Calculations on a neutral S-site vacancy (site 4 of 5) in HgCd₇S₇Se in Cm (32-atom cell, chemical potentials of the pure elements) with DFT-r2SCAN yield a ΔE_f of 2.99 eV.

Calculations on neutral antisite Y on the Zn sublattice in ZnRhY in P31m (27-atom cell, chemical potentials of the pure elements) with PET-MAD-S 1.6 (machine-learned potential) yield a ΔE_f of 0.43 eV.

Calculations on the neutral Cl self-interstitial in InHgTlCl₆ in P312 (27-atom cell, chemical potentials of the pure elements) with AM05 (remark: doubtful: it includes the strain energy of another functional's geometry) yield a ΔE_f of 1.11 eV.

Calculations on a neutral Al-site vacancy in AlCr₃Hf₂ in R3̄m (24-atom cell, chemical potentials of the pure elements) with SCAN (remark: doubtful: it includes the strain energy of another functional's geometry) yield a ΔE_f of 3.93 eV.

Calculations on a neutral H interstitial in Ca2GaAl in Cmcm (32-atom cell, from the pure elements) with AM05 (remark: doubtful: it includes the strain energy of another functional's geometry) yield a ΔE_f of -0.43 eV.

With DFT-r2SCAN, we obtain for a neutral Fe-site vacancy (site 1 of 5) in PdPt₂Fe₈Mn in Pm (24-atom cell, chemical potentials of the pure elements) (remark: not the ground state; doubtful: it includes the strain energy of another functional's geometry) a ΔE_f of 1.20 eV.

With DFT-r2SCAN, we obtain for neutral antisite P on the Sb sublattice in AlInPSb in P2₁/m (32-atom cell, chemical potentials of the pure elements) a ΔE_f of -0.32 eV.

With PET-MAD-S 1.6 (machine-learned potential), we obtain for a neutral H interstitial in Ga₁₂Mg in Im3̄ (26-atom simulation cell, Mg-rich chemical potentials) a ΔE_f of 1.09 eV.

Calculations on a neutral Ga-site vacancy (next to 2 As, 1 P and 1 Sb) in Ga₄PAs₂Sb in Amm2 (32-atom cell, chemical potentials of the pure elements) with r2SCAN-L (remark: doubtful: it includes the strain energy of another functional's geometry) yield a ΔE_f of 2.49 eV.

Calculations on a neutral Mg-site vacancy (next to 10 Mg and 2 Mn) in GaMnMg₁₄ in P6̄m2 (48-atom cell, chemical potentials of the pure elements) with rMS-RPBEl (remark: doubtful: it includes the strain energy of another functional's geometry) yield a ΔE_f of 0.93 eV.

With DFT-HSE06, we obtain for a neutral F-site vacancy in NiCdCs₂F₆ in Fm3̄m (30-atom cell, chemical potentials of the pure elements) (remark: not the ground state; doubtful: it includes the strain energy of another functional's geometry) a ΔE_f of 5.33 eV.

With DFT-HSE06, we obtain for neutral antisite Rh on the P sublattice (site 2 of 2) in RhAsP in P1 (36-atom cell, chemical potentials of the pure elements) (remark: doubtful: it includes the strain energy of another functional's geometry) a ΔE_f of 2.29 eV.

Calculations on a neutral Sb-site vacancy (next to 1 Ga and 3 In) in Ga₃InP₂Sb₂ in R3m (32-atom cell, chemical potentials of the pure elements) with SCAN+rVV10 (remark: doubtful: it includes the strain energy of another functional's geometry) yield a ΔE_f of 1.13 eV.

Calculations on neutral antisite As on the Cu sublattice in CuHf₂As₄ in P4̄m2 (28-atom cell, chemical potentials of the pure elements) with DFT-HSE06 (remark: doubtful: it includes the strain energy of another functional's geometry) yield a ΔE_f of 2.81 eV.

Calculations on a neutral Kr interstitial in RbLiTeCl6 in P312 (27-atom cell, from the pure elements) with DFT-r2SCAN yield a ΔE_f of 0.42 eV.

Calculations on a neutral O-site vacancy (site 1 of 2) in ZrPbSc₂O₆ in R3 (30-atom cell, chemical potentials of the pure elements) with MACE-MPA-0 (machine-learned potential) yield a ΔE_f of 5.62 eV.